Computed values

Task: estimate the rev-vdW-DF2 result for Al(CH3CH(CH2)CH3)3 adsorbed on Al-terminated RuAl(100) precovered with 11.2 F per nm² (cell cross-section 1.61 nm^2) (remark: the surface itself rearranges; an adsorbed state may be short-lived; only a state on top of the layer, and a chemisorbed one may have been missed; the search may have missed a lower arrangement of the layer).
Answer: longest Al-C bond length in the adsorbate 2.22 Å and longest C-C bond length in the adsorbate 1.56 Å